First-principles data

| compound | symmetry | method | E_form [eV atom⁻¹] |
|---|---|---|---|
| Ta8Mo | I4/mmm | SevenNet-l3i5 (machine-learned potential) | 0.0 |
| C4H12F2CuN20 | P4nc | r2SCAN+D3(BJ)-ATM | -0.1 |